Simulation summary

Formula & System & Theory & Remark & Result \\
\hline
Y-substituted polar orthorhombic HfO₂ with Y on 6.25% of cation sites and 1.56% of the O sites vacant to compensate it & (111) film, 0% biaxial strain, Hf₃₀Y₂O₆₃ SQS cell, homogeneous polarization switching via Pbcm with O crossing the cation planes & r2SCAN meta-GGA & not checked against measurements & polarisation switching barrier 176.2 meV per formula unit; energy of the switched state referenced to the as-built state, dopants staying on the same sites 3.3 meV per formula unit; P_s along c (ΔP/2) 68.5 μC/cm2 \\
Sr-substituted polar orthorhombic Hf₀.₅Zr₀.₅O₂ with Sr on 3.12% of cation sites and 1.56% of the O sites vacant to compensate it & (001) thin film, -3% epitaxial strain, one Zr₁₆Hf₁₅SrO₆₃ SQS supercell, lowest unconstrained path found for ferroelectric switching of 32 f.u. & r2SCAN meta-GGA & not checked against measurements; the path passes a structure below both polar states & polarisation switching barrier 25.3 meV per formula unit \\
wurtzite AlN with silicon substituted on 6.25% of cation sites and a compensating cation-vacancy concentration of 2.08% of cation sites & (0001) thin film, -3% epitaxial strain, one Al₄₄Si₃N₄₈ SQS supercell, lowest unconstrained path found for ferroelectric switching of 48 f.u. & r2SCAN meta-GGA & not checked against measurements & polarisation switching barrier 76.2 meV per formula unit \\
beryllium-doped wurtzite ZnO (25% of cation sites) & (0001) film, -3% biaxial strain, Zn₃₆Be₁₂O₄₈ SQS cell, homogeneous polarization switching via the h-BN-like structure & DFT (PBEsol) & not checked against measurements & polarisation switching barrier 289.5 meV per formula unit; energy of the switched state referenced to the as-built state, dopants staying on the same sites -3.4 meV per formula unit; P_s along c (ΔP/2) 104.4 μC/cm2 \\
Mg-Ti co-doped wurtzite GaN with 8.33% Mg and 8.33% Ti on the cation sites & (0001) film, 0% biaxial strain, Ga₄₀Mg₄Ti₄N₄₈ SQS cell, homogeneous polarization switching via the h-BN-like structure & r2SCAN meta-GGA & not checked against measurements & polarisation switching barrier 454.4 meV per formula unit; energy of the switched state referenced to the as-built state, dopants staying on the same sites 3.2 meV per formula unit; P_s along c (ΔP/2) 130.4 μC/cm2 \\
Mg,W-codoped polar orthorhombic Hf₀.₅Zr₀.₅O₂ (Pca2₁) with 3.12% Mg and 3.12% W on the cation sites & zero external stress, single Hf₁₅Zr₁₅MgWO₆₄ SQS cell, concerted ferroelectric switching by O migration across the cation layers via Pbcm & HSE06 on r²SCAN+rVV10 geometries & not checked against measurements & polarisation switching barrier 177.8 meV per formula unit \\
Zn,Mo-codoped polar orthorhombic ZrO₂ (Pca2₁) with 6.25% Zn and 6.25% Mo on the cation sites & stress-free, single Zr₂₈Zn₂Mo₂O₆₄ special quasirandom structure, lowest-barrier path found without constraints for polarization reversal in 32 formula units & DFT (PBEsol) & not checked against measurements; the saddle is unconfirmed; its saddle is one of uniform reversal & polarisation switching barrier 11.8 meV per formula unit \\
polar orthorhombic (Pca21) Hf0.5Zr0.5O2 & (101) film at -3% biaxial strain, one quasi-random Hf16Zr16O64 cell, uniform polarization reversal with oxygen crossing the cation planes, through Pbcm & r²SCAN+rVV10 & not checked against measurements & polarisation switching barrier 110.6 meV per formula unit; P_s along c (ΔP/2) 64.9 μC/cm2; spontaneous polarization along the film normal 48.1 μC/cm2 \\
Ce-doped polar orthorhombic HfO₂ (Pca2₁) with Ce on 6.25% of cation sites & (001) film, +1% biaxial strain, Hf₃₀Ce₂O₆₄ SQS cell, homogeneous polarization switching via Pbcm with O crossing the cation planes & HSE06 on r²SCAN+rVV10 geometries & not checked against measurements & polarisation switching barrier 201.7 meV per formula unit \\
polar orthorhombic (Pca21) HfO2 with Mg on 6.25% of the cation sites and compensating vacancies on 3.12% of the O sites & (111) film at +2% biaxial strain, one quasi-random Hf30Mg2O62 cell, uniform polarization reversal with the polar and spacer layers swapping roles & r2SCAN meta-GGA & not checked against measurements; another path to the same state is lower & polarisation switching barrier 62.7 meV per formula unit \\
ZrO₂ in the polar orthorhombic Pca2_1 structure with N substituted on 3.12% and F on 3.12% of the anion sites & unstressed, Zr₃₂O₆₀N₂F₂ simulation cell, polarization switching of 32 f.u. along the lowest unconstrained path identified & r2SCAN meta-GGA & not checked against measurements; its saddle is one of uniform reversal & polarisation switching barrier 43.1 meV per formula unit \\
Hf/C co-substituted wurtzite AlN (2.08% of cation sites Hf, 2.08% of anion sites C) & no applied stress, one quasirandom Al₄₇HfCN₄₇ supercell, single-domain homogeneous reversal by way of the h-BN-type structure & r²SCAN+rVV10 & not checked against measurements & polarisation switching barrier 216.0 meV per formula unit; energy of the switched state referenced to the as-built state, dopants staying on the same sites 3.7 meV per formula unit; P_s along c (ΔP/2) 132.3 μC/cm2 \\
o-ZrO₂ (Pca2₁, polar) with 1.56% of O sites vacant and uncompensated & biaxially strained (-2%) (111) film, Zr₃₂O₆₃ cell, single-domain polarization reversal passing through the tetragonal phase & r²SCAN+rVV10 & not checked against measurements & polarisation switching barrier 32.7 meV per formula unit; energy of the switched state referenced to the as-built state, dopants staying on the same sites -1.7 meV per formula unit; P_s along c (ΔP/2) 59.3 μC/cm2; spontaneous polarization along the film normal 35.4 μC/cm2 \\
Be-substituted polar orthorhombic ZrO₂ with Be on 3.12% of cation sites and 1.56% of the O sites vacant to compensate it & (001) thin film, -2% epitaxial strain, one Zr₃₁BeO₆₃ SQS supercell, lowest unconstrained path found for ferroelectric switching of 32 f.u. & HSE06 on r²SCAN+rVV10 geometries & not checked against measurements & polarisation switching barrier 16.1 meV per formula unit \\
N-substituted o-ZrO₂ (Pca2₁, polar) with N on 3.12% of anion sites and compensating vacancies on 1.56% of O sites & (111) film at -2% biaxial strain (Zr₃₂O₆₁N₂ cell), uniform switching through the Pbcm phase, oxygen moving across the cation layers & r²SCAN+rVV10 & not checked against measurements & polarisation switching barrier 134.1 meV per formula unit; energy of the switched state referenced to the as-built state, dopants staying on the same sites 19.0 meV per formula unit; P_s along c (ΔP/2) 66.8 μC/cm2; spontaneous polarization along the film normal 39.9 μC/cm2 \\
Ca,W-codoped polar orthorhombic Hf₀.₅Zr₀.₅O₂ (Pca2₁) with 3.12% Ca and 3.12% W on the cation sites & stress-free, single Hf₁₅Zr₁₅CaWO₆₄ special quasirandom structure, lowest-barrier path found without constraints for polarization reversal in 32 formula units & HSE06 on r²SCAN+rVV10 geometries & not checked against measurements & polarisation switching barrier 33.1 meV per formula unit \\